When the (110) surface of InP (F-43m) is measured, the ionisation energy is 5.69 eV (zincblende, (110) face, 300 K, photoemission). We ran LDA on the (110) surface of zinc-blende InP (space group F-43m) (8.3 Å film) and found that its ionization energy is 5.35 eV.

We ran PBE on HfTiO4 (space group I41/amd) (remark: doubtful) and found that its lattice constant a is 6.797 Å.

We ran r2SCAN on P substituting for N (next to 1 Hf and 5 Zr) in HfZr2N3 (space group I4/mmm) (1 in 15) and found that its lattice constant a is 3.262 Å, its lattice constant c is 13.88 Å, its mean distance from the doped site to its 6 nearest neighbours is 2.438 Å and its change in volume per atom is 3.472 %.

When Fe₂PtCo (space group Pmmm, orthorhombic) is calculated with EAM (force field), the volume is 11.9 Å³/atom.